Calculated properties

With LAK on r²SCAN geometries, we obtain for an O atom (bonded to 2 In and 1 Ga; 3.37 Å from the defect) at interstitial H (charge -1; as a hydroxyl; nearest metals Ga at 2.4 Å, Ga at 2.5 Å, In at 2.5 Å, Ga at 3.3 Å and Ga at 3.5 Å) in In-Ga-Zn oxide (amorphous, 1:4:1 metal atomic ratio) (remark: such values missed their lab check; a learned potential made the glass; the structure isn't a minimum in HSE06; metals trap two of the electrons, and in HSE06 such forms are almost never as stable as charge +1; includes a lasting rearrangement of the glass) a C_Q(¹⁷O) of 5.48 MHz.
Calculations on an O atom (bonded to 1 In and 2 Ga; 3.17 Å from the defect) at an O vacancy (charge 0; the missing O was bonded to 1 In and 2 Ga; nearest metals Ga at 1.6 Å, Ga at 1.6 Å, In at 2.9 Å, Ga at 3.1 Å and Zn at 3.1 Å) in In-Ga-Zn oxide (amorphous, 1:2:1 metal atomic ratio) with LAK on r²SCAN geometries (remark: such values missed their lab check; a learned potential made the glass) yield a C_Q(¹⁷O) of 5.47 MHz.
Calculations on an O atom (bonded to 3 Ga; 3.76 Å from the defect) at an O vacancy (charge +2; the missing O was bonded to 3 Ga; nearest metals Ga at 1.8 Å, Ga at 2.3 Å, Ga at 2.4 Å, Ga at 2.5 Å and In at 3.5 Å) in amorphous indium-gallium oxide (1:5 In:Ga) with HSE06 on r²SCAN geometries (remark: such values missed their lab check; a learned potential made the glass) yield a C_Q(¹⁷O) of 5.47 MHz.
Calculations on an O atom (bonded to 3 Ga; 2.66 Å from the defect) at an O vacancy with one H 2.4 Å away (charge -1; as H on metal; the missing O was bonded to 3 Ga; the metals nearest to the vacant site are Ga at 1.5 Å, Ga at 1.7 Å, Ga at 2.1 Å, Ga at 3.1 Å and Zn at 3.4 Å) in amorphous gallium-zinc oxide (5:1 Ga:Zn) with HSE06 on r²SCAN geometries (remark: such values missed their lab check; a learned potential made the glass; metals trap two of the electrons) yield a C_Q(¹⁷O) of 5.79 MHz.
With HSE06 on r²SCAN geometries, we obtain for an O atom (bonded to 1 In, 1 Ga and 2 Zn at 1.90 to 2.11 Å) in In-Ga-Zn oxide (amorphous, 3:2:1 metal atomic ratio) (defect-free, melt-quenched sample 6) (remark: such values missed their lab check; a learned potential made the glass) a C_Q(¹⁷O) of 2.70 MHz.
Calculations on an O atom (bonded to 3 In and 1 Ga; 3.59 Å from the defect) at interstitial H (charge +1; as a hydroxyl; nearest metals In at 2.4 Å, In at 2.6 Å, In at 2.6 Å, In at 2.8 Å and In at 2.9 Å) in amorphous indium-gallium oxide (3:1 In:Ga) with r2SCAN (remark: such values missed their lab check; a learned potential made the glass) yield a C_Q(¹⁷O) of 1.59 MHz and an EFG asymmetry parameter η of 0.73.
With r2SCAN, we obtain for an O atom (bonded to 3 Ga; 3.75 Å from the defect) at interstitial H (charge -1; as H on metal; nearest metals Ga at 1.8 Å, In at 2.0 Å, In at 2.7 Å, Ga at 3.2 Å and In at 3.4 Å) in amorphous In-Ga oxide (In:Ga = 1:2) (remark: such values missed their lab check; a learned potential made the glass; usually not the lowest form at this charge) a C_Q(¹⁷O) of 4.58 MHz and an EFG asymmetry parameter η of 0.29.
Calculations on an O atom (bonded to 4 In at 2.02 to 2.58 Å) in In-Ga-Zn oxide (amorphous, 5:1:6 metal atomic ratio) (defect-free, melt-quenched sample 6) with r2SCAN (remark: such values missed their lab check; a learned potential made the glass) yield a C_Q(¹⁷O) of 3.51 MHz and an EFG asymmetry parameter η of 0.56.
With r2SCAN, we obtain for an O atom (bonded to 2 Ga and 1 Zn; 3.02 Å from the defect) at an O vacancy (charge 0; the missing O was bonded to 1 Ga and 3 Zn; nearest metals Zn at 1.2 Å, Ga at 1.4 Å, Zn at 3.0 Å, Zn at 3.2 Å and Ga at 3.2 Å) in amorphous In-Ga-Zn oxide (In:Ga:Zn = 1:3:2) (remark: such values missed their lab check; a learned potential made the glass; includes a lasting rearrangement of the glass) a C_Q(¹⁷O) of 4.08 MHz and an EFG asymmetry parameter η of 0.65.
Calculations on an O atom (bonded to 2 In, 1 Ga and 1 Zn; 3.13 Å from the defect) at an O vacancy with one H 2.2 Å away (charge -1; as H on metal; the missing O was bonded to 1 In and 3 Zn; the metals nearest to the vacant site are Zn at 1.5 Å, In at 1.9 Å, Zn at 2.4 Å, Zn at 2.5 Å and Zn at 3.7 Å) in In-Ga-Zn oxide (amorphous, 2:1:2 metal atomic ratio) with HSE06 on r²SCAN geometries (remark: such values missed their lab check; a learned potential made the glass; metals trap two of the electrons, and in HSE06 such forms are almost never as stable as charge +1) yield a C_Q(¹⁷O) of 1.63 MHz.
Calculations on an O atom (bonded to 2 In and 2 Ga; 3.32 Å from the defect) at an O vacancy (charge +2; the missing O was bonded to 2 In and 2 Ga; nearest metals In at 1.8 Å, Ga at 2.1 Å, In at 2.2 Å, Ga at 2.6 Å and Ga at 3.4 Å) in amorphous In-Ga oxide (In:Ga = 2:1) with r2SCAN (remark: such values missed their lab check; a learned potential made the glass; includes a lasting rearrangement of the glass) yield a C_Q(¹⁷O) of 1.50 MHz and an EFG asymmetry parameter η of 0.79.
Calculations on an O atom (neighbours Zn at 1.89 Å (which has 4 O), Zn at 1.94 Å (3 O), In at 2.05 Å (4 O); 2.42 Å from the defect) at an O vacancy holding one H (charge +1; as H on metal; the missing O was bonded to 2 In and 2 Zn; nearest metals Zn at 1.9 Å, Zn at 1.9 Å, In at 2.1 Å, In at 2.5 Å and Zn at 3.7 Å) in In-Ga-Zn oxide (amorphous, 3:1:1 metal atomic ratio) with r2SCAN (remark: such values missed their lab check; a learned potential made the glass) yield a C_Q(¹⁷O) of 5.35 MHz and an EFG asymmetry parameter η of 0.67.
With LAK on r²SCAN geometries, we obtain for an O atom (bonded to 4 In; 2.98 Å from the defect) at an O vacancy (charge 0; the missing O was bonded to 3 In; nearest metals In at 1.8 Å, In at 1.9 Å, In at 2.4 Å, Zn at 3.0 Å and In at 3.8 Å) in amorphous In-Zn oxide (In:Zn = 5:1) (remark: such values missed their lab check; a learned potential made the glass) a C_Q(¹⁷O) of 2.23 MHz.
With LAK on r²SCAN geometries, we obtain for an O atom (bonded to 2 In and 1 Ga; 3.26 Å from the defect) at an O vacancy (charge +2; the missing O was bonded to 2 In and 2 Ga; nearest metals Ga at 2.2 Å, In at 2.4 Å, In at 2.5 Å, Ga at 3.0 Å and Ga at 3.3 Å) in amorphous In-Ga-Zn oxide (In:Ga:Zn = 2:3:1) (remark: such values missed their lab check; a learned potential made the glass) a C_Q(¹⁷O) of 4.49 MHz.
Calculations on an O atom (bonded to 2 In and 2 Zn; 3.43 Å from the defect) at interstitial H (charge +1; as a hydroxyl; nearest metals Zn at 2.3 Å, In at 2.5 Å, In at 2.6 Å, In at 2.8 Å and In at 2.9 Å) in amorphous In-Zn oxide (In:Zn = 1:2) with HSE06 on r²SCAN geometries (remark: such values missed their lab check; a learned potential made the glass) yield a C_Q(¹⁷O) of -2.29 MHz.
With r2SCAN, we obtain for an O atom (bonded to 1 In and 2 Zn; 3.14 Å from the defect) at an O vacancy with one H 3.6 Å away (charge -1; as H on metal; the missing O was bonded to 1 In and 3 Zn; the metals nearest to the vacant site are In at 2.0 Å, Zn at 2.1 Å, In at 2.4 Å, In at 2.6 Å and Zn at 3.1 Å) in amorphous indium-zinc oxide (1:1 In:Zn) (remark: such values missed their lab check; a learned potential made the glass; it may ionize in a larger cell; metals trap two of the electrons, and in HSE06 such forms are almost never as stable as charge +1) a C_Q(¹⁷O) of 4.04 MHz and an EFG asymmetry parameter η of 0.70.
Calculations on an O atom (bonded to 2 Ga and 1 Zn; to 3 Ga and 1 Zn without the defect; 2.59 Å from the defect) at an O vacancy (charge +2; the missing O was bonded to 2 Ga and 1 Zn; nearest metals Ga at 2.1 Å, Zn at 2.1 Å, Ga at 2.5 Å, Zn at 2.8 Å and Ga at 3.1 Å) in amorphous gallium-zinc oxide (2:1 Ga:Zn) with HSE06 on r²SCAN geometries (remark: such values missed their lab check; a learned potential made the glass; includes a lasting rearrangement of the glass) yield a C_Q(¹⁷O) of 5.79 MHz.
With r2SCAN, we obtain for an O atom (bonded to 2 In and 1 Zn; 2.63 Å from the defect) at an O vacancy with one H 2.3 Å away (charge -1; as H on metal; the missing O was bonded to 2 In and 1 Ga; the metals nearest to the vacant site are Ga at 1.4 Å, In at 1.8 Å, In at 2.2 Å, Ga at 3.3 Å and Zn at 3.5 Å) in a-InGaZnO<sub>4</sub> (cooling rate 3 K/ps) (remark: such values missed their lab check; a learned potential made the glass; metals trap two of the electrons, and in HSE06 such forms are almost never as stable as charge +1) a C_Q(¹⁷O) of 4.73 MHz and an EFG asymmetry parameter η of 0.32.
Calculations on an O atom (bonded to 2 In and 1 Ga; 3.49 Å from the defect) at an O vacancy (charge 0; the missing O was bonded to 1 In, 1 Ga and 2 Zn; nearest metals Ga at 1.6 Å, In at 1.6 Å, Zn at 2.7 Å, Zn at 2.9 Å and Ga at 3.1 Å) in In-Ga-Zn oxide (amorphous, 1:1:2 metal atomic ratio) with HSE06 on r²SCAN geometries (remark: such values missed their lab check; a learned potential made the glass; the sign means little, as η is near 1) yield a C_Q(¹⁷O) of 4.39 MHz.
Calculations on an O atom (bonded to 2 Ga and 1 Zn; to 3 Ga without the defect; 1.63 Å from the defect) at an O vacancy (charge +2; the missing O was bonded to 2 Ga and 1 Zn; nearest metals Ga at 2.0 Å, Ga at 2.1 Å, Zn at 2.1 Å, Ga at 2.2 Å and Ga at 3.2 Å) in amorphous gallium-zinc oxide (1:1 Ga:Zn) with HSE06 on r²SCAN geometries (remark: such values missed their lab check; a learned potential made the glass; includes a lasting rearrangement of the glass) yield a C_Q(¹⁷O) of -4.27 MHz.
Calculations on an O atom (bonded to 2 Ga and 2 Zn at 1.86 to 2.24 Å) in amorphous Ga-Zn oxide (Ga:Zn = 1:2) (defect-free, quenched sample 4) with r2SCAN (remark: such values missed their lab check; a learned potential made the glass) yield a C_Q(¹⁷O) of -3.59 MHz and an EFG asymmetry parameter η of 0.22.
Calculations on an O atom (bonded to 1 In and 3 Zn at 1.92 to 2.21 Å) in In-Ga-Zn oxide (amorphous, 1:3:6 metal atomic ratio) (defect-free, melt-quenched sample 5) with HSE06 on r²SCAN geometries (remark: such values missed their lab check; a learned potential made the glass) yield a C_Q(¹⁷O) of 1.94 MHz.
With r2SCAN, we obtain for an O atom (bonded to 1 In and 2 Ga; 3.07 Å from the defect) (the higher in coupling of 2 such) at interstitial H (charge -1; as H on metal; nearest metals Ga at 1.5 Å, In at 2.3 Å, Ga at 3.2 Å, In at 3.3 Å and Ga at 3.3 Å) in amorphous indium-gallium oxide (1:1 In:Ga) (remark: such values missed their lab check; a learned potential made the glass; usually not the lowest form at this charge) a C_Q(¹⁷O) of 5.11 MHz and an EFG asymmetry parameter η of 0.44.
Calculations on an O atom (bonded to 4 Zn; 2.80 Å from the defect) at interstitial H (charge +1; as a hydroxyl; nearest metals Zn at 2.3 Å, Zn at 2.5 Å, Zn at 2.5 Å, Zn at 2.5 Å and In at 2.6 Å) in amorphous indium-zinc oxide (1:3 In:Zn) with r2SCAN (remark: such values missed their lab check; a learned potential made the glass) yield a C_Q(¹⁷O) of 1.77 MHz and an EFG asymmetry parameter η of 0.66.
Calculations on an O atom (bonded to 5 Zn; 3.70 Å from the defect) at interstitial H (charge -1; as a hydroxyl; nearest metals Ga at 2.4 Å, Zn at 2.6 Å, Zn at 2.7 Å, Zn at 2.8 Å and Zn at 2.8 Å) in amorphous gallium-zinc oxide (1:5 Ga:Zn) with LAK on r²SCAN geometries (remark: such values missed their lab check; a learned potential made the glass; metals trap two of the electrons, and in HSE06 such forms are almost never as stable as charge +1; includes a lasting rearrangement of the glass) yield a C_Q(¹⁷O) of 2.32 MHz.